First-principles data

Formula  Functional  Remark  Result
CH<sub>3</sub>NCH* dissociation to CH<sub>3</sub>NC* + H* on Ni-terminated δ-Ni<sub>2</sub>Si(100) (cell axes ordered b < a < c)  harmonic transition-state theory on rev-vdW-DF2  this method missed its lab check on barriers  decadic logarithm of the forward rate coefficient in s⁻¹ at 200 °C 4.3; decadic logarithm of the forward rate coefficient in s⁻¹ at 300 °C 6.0; decadic logarithm of the forward rate coefficient in s⁻¹ at 400 °C 7.1; base-10 logarithm of the per-site reverse rate constant in s⁻¹ at 300 °C and unit coverages 6.6
reaction Mo(CH3NCH2)(N(CH3)2)3* → Mo(N(CH3)2)3* + CH3NCH2* on Mo(321)  harmonic transition-state theory on RPBE//rev-vdW-DF2  -  decadic logarithm of the forward rate coefficient in s⁻¹ at 200 °C 1.2; decadic logarithm of the forward rate coefficient in s⁻¹ at 300 °C 3.1; decadic logarithm of the forward rate coefficient in s⁻¹ at 400 °C 4.4; base-10 logarithm of the per-site reverse rate constant in s⁻¹ at 300 °C and unit coverages -9.3
decomposition of adsorbed CCH<sub>2</sub>CH<sub>2</sub>CCCH<sub>2</sub>CHC to adsorbed CH<sub>2</sub>CCCH<sub>2</sub>CHC and adsorbed CH<sub>2</sub>C on the Ir(211) surface  harmonic transition-state theory on rev-vdW-DF2  this method missed its lab check on barriers  decadic logarithm of the forward rate coefficient in s⁻¹ at 200 °C -3.5; decadic logarithm of the forward rate coefficient in s⁻¹ at 300 °C -0.4; decadic logarithm of the forward rate coefficient in s⁻¹ at 400 °C 1.8; base-10 logarithm of the per-site reverse rate constant in s⁻¹ at 300 °C and unit coverages -0.7
adsorbed MoCl<sub>5</sub> + adsorbed Si → adsorbed MoCl<sub>4</sub> + adsorbed SiCl on Si-terminated tetragonal MoSi<sub>2</sub>(112)  harmonic transition-state theory on r2SCAN+rVV10//rev-vdW-DF2  the same calculation in rev-vdW-DF2 missed its lab check on barriers; the surface itself rearranges; a lower path, on which other bonds change too, may exist; further bonds break past the saddle  base-10 logarithm of the per-site forward rate constant in s⁻¹ at 200 °C and unit coverages 5.5; base-10 logarithm of the per-site forward rate constant in s⁻¹ at 300 °C and unit coverages 6.8; base-10 logarithm of the per-site forward rate constant in s⁻¹ at 400 °C and unit coverages 7.8; base-10 logarithm of the per-site reverse rate constant in s⁻¹ at 300 °C and unit coverages 5.2